Computed values

At the r2SCAN+rVV10//rev-vdW-DF2 level, the reaction Mo(PF3)6* → Mo(PF3)5* + PF3* on Mo(110) precovered with 1.7 PF3 per nm² (1.75 nm² cell) (remark: the same calculation in rev-vdW-DF2 missed its lab check on clean surfaces' barriers; a lower path, on which other bonds change too, may exist; only an estimate, as no saddle converged; the clean surface's value is doubtful) shows an energy of the transition state less that on the clean surface, both relative to the gas of 0.05 eV.
According to r2SCAN+rVV10//rev-vdW-DF2, the reaction N2H4* → 2 NH2* on Ru(0001) precovered with 1.3 chd per nm² (1.59 nm² cell, chd: 1,3-cyclohexadiene) (remark: the same calculation in rev-vdW-DF2 missed its lab check on clean surfaces' barriers; the search may have missed a lower arrangement of the layer; the clean surface's cell may differ in width) has an energy of the transition state less that on the clean surface, both relative to the gas of 0.52 eV.
According to RPBE//rev-vdW-DF2, the reaction O2* → 2 O* on Rh(111) precovered with 1.3 hfac per nm² (1.57 nm² cell, hfac: hexafluoroacetylacetonate) (remark: the clean surface's cell may differ in width) has an energy of the transition state less that on the clean surface, both relative to the gas of 0.05 eV.